ordered In0.25Ga0.75Se (P3m1), phosphorus at the selenium position (site 4 of 4), substituted fraction x = 1/16
functional: rev-vdW-DF2
remark: doubtful: the moment doesn't fit the electron count, so bands are partly filled on this k-mesh
net spin moment of the cell: 0.553 μB
largest spin moment on one atom: 0.046 μB

cubic AlF3, neutral aluminum vacancy, 32 atoms per supercell
functional: PBEsol+D3(BJ)
net spin moment of the cell: 3 μB
largest spin moment on one atom: 0.396 μB

CrTiCN (R3m), tungsten at the titanium position, biaxial ε∥ = +2% on (0001), 25% W
functional: DFT (r2SCAN)
remark: not the ground state
net spin moment of the cell: 9.661 μB
largest spin moment on one atom: 2.470 μB

Hf2GeSiO8 (C2), tantalum at the hafnium position (site 2 of 2), substituted fraction x = 1/4
functional: DFT (r2SCAN)
net spin moment of the cell: 1 μB
largest spin moment on one atom: 0.758 μB